Computed values

Fe2Co2Ge (R-3m) by r²SCAN+DMFT at 600 K with a fixed double counting, paramagnetic -> charge gap of the paramagnetic DMFT solution 0.0 eV, maximum DMFT instantaneous local moment √⟨m_z²⟩ 2.53 μ_B, largest PM-state long-lived site magnetic moment along one axis calculated with DMFT 2.21 μ_B
CdIn2F4 (I4/mmm) by rev-vdW-DF2 -> volume per atom 17.2 Å^3/atom
tetragonal MnFe3Ge8 (P4/mmm) by DFT-r2SCAN -> formation energy per atom 0.12 eV per atom
Y3GaO6 (Cmc21), (221) surface by DFT-r2SCAN (remark: may be polar) -> surface energy 1.26 J m⁻²
AcGaO3 (Pm-3m) by DFT-r2SCAN -> G-modulus 113 GPa, tensile modulus 283 GPa
orthorhombic Sr2YCu2GaO7(110) surface (Ima2) by DFT-r2SCAN (remark: may be polar) -> surface energy 1.24 J m⁻²
orthorhombic Sr2Zn3Sn6 (Cmcm) by DFT-r2SCAN -> formation energy per atom -0.34 eV per atom
IrSbTe (P213) by r²SCAN+D4 -> volume per atom 22.1 Å^3/atom
Fe2Co3Al (P-3m1) by DFT-PBEsol -> incompressibility 206 GPa
orthorhombic Ho2S3 (Pnma) by a photovoltaic cell's simulation (drift-diffusion, with HSE06's gap and AMSET on r²SCAN's bands) -> power conversion efficiency (PCE) under sunlight 5.97 %, J–V curve fill factor under solar irradiation 67 %, short-circuit current per unit incident power under solar illumination 190 mA/W, open-circuit voltage under solar illumination 0.47 V
NdRuSi3 (I4mm) by r²SCAN+rVV10 (remark: 4f moments left out) -> magnetization M 0.00 μB per atom
rhombohedral Ba2HgTeO6 (R-3) by DFT-r2SCAN -> calculated minimum direct energy gap 0.98 eV
Ta3Nb2B6 (Cmmm) by DFT-r2SCAN -> ρ 11.20 g/cm³, decomposition energy ΔE_d (compound minus competing phases) 11 meV/atom, cohesion energy 7.53 eV per atom, total DOS at the Fermi energy 0.24 per eV per atom
Tl3HoS3 (P21/m) by r²SCAN+rVV10 -> formation energy per atom -1.18 eV per atom
LiCaBi (Pnma) by DFT-HSE06 -> Young's modulus calculated with HSE06 61 GPa, G-modulus 25.3 GPa, bulk modulus calculated with the HSE06 hybrid functional 34 GPa, ν_poly 0.199
LaO(NO3) (Pmmn), (001) surface by DFT-r2SCAN -> surface energy 0.06 J m⁻²